Q: What does r2SCAN + spin-orbit coupling give for NbS3-I in P-1 (remark: The undoped crystal's own electrons and holes change the coefficient by 10 μV/K or more up to 10¹⁹ per cm³ at 600 K and up to 10²⁰ at 900 K, and the second set's often at heavier doping and lower temperature too. Those values, of which some even have their sign reversed, hang on the gap, and on giving electrons and holes the same relaxation time. r2SCAN usually makes a gap too narrow. HSE06 gives these bands a gap of 1.09 eV)?
A: The Seebeck coefficient S (undoped, DOS scattering, 300 K) is -781 uV/K, the Seebeck coefficient S (undoped, DOS scattering, 600 K) is -423 uV/K and the Seebeck coefficient S (undoped, DOS scattering, 900 K) is -307 uV/K.

Task: estimate the r2SCAN result for LiH2C5O4 in P-1 (at 300 K).
Answer: κ-weighted median phonon group velocity for transport along the least conductive direction 1.2 km/s and median lifetime of heat-carrying phonons along the direction of lowest thermal conductivity 4.4 ps

Task: estimate the r2SCAN result for Cu3PSe3S in Cm (at 300 K).
Answer: phonon frequency at 50% of cumulative κ_lat (grain size 100 nm) 40 cm-1 and phonon frequency at 90% of cumulative κ_lat (grain size 100 nm) 89 cm-1

Task: estimate the r2SCAN result for B3AsO6 in C2 (at 300 K).
Answer: lattice thermal conductivity along the a axis 5.6 W m-1 K-1, b-axis lattice thermal conductivity 2.7 W m-1 K-1 and κL,c 3.2 W m-1 K-1

Task: estimate the r2SCAN result for dichromium carbide in Pnnm.
Answer: total magnetic moment per atom 0.0 μB/atom

Task: estimate the r2SCAN result for ε-NiIn (at 600 K) (remark: metallic, and in good metals electrons carry most of the heat; by r2SCAN, their part is 89 W/(m K) at 300 K; the lattice part leaves out scattering by electrons, so may be too high).
Answer: lattice thermal conductivity along the a axis 2.5 W m-1 K-1, b-axis lattice thermal conductivity 2.5 W m-1 K-1 and κL,c 3.0 W m-1 K-1

Task: estimate the r2SCAN result for NaBa3TaO6 in R-3c.
Answer: strongest infrared line wavenumber 281 cm-1, IR intensity of the most intense mode 2615 km/mol, IR intensity summed over all modes 9570 km/mol and highest LO frequency of the IR-active modes 602 cm-1

Q: What does r2SCAN give for beta-V2N in P-31m?
A: The 1D u_rms(V) at 0 K is 0.037 Å and the 1D u_rms(N) at 0 K is 0.048 Å.

Q: What does r2SCAN+rVV10 give for ZnBeTe2 in Cm (remark: without LO-TO splitting)?
A: The highest Γ-point phonon frequency is 470 cm-1.

Task: estimate the r2SCAN result for HgAs2O6 in P-31m.
Answer: electron polaron coupling constant α 1.20, stabilisation energy of the electron polaron 67 meV, polaron mass for electrons 0.28 m₀ and mean longitudinal optical phonon energy 55 meV

Task: estimate the r2SCAN result for CsCl-type IrAl (at 600 K).
Answer: frequency ω at which the normalized cumulative κL reaches 50% 115 cm-1 and frequency ω at which the normalized cumulative κL reaches 90% 155 cm-1

Q: What does r2SCAN give for LaCuSeS in P2_1/c (at 300 K)?
A: The frequency ω at which the normalized cumulative κL reaches 50% is 37 cm-1 and the frequency ω at which the normalized cumulative κL reaches 90% is 126 cm-1.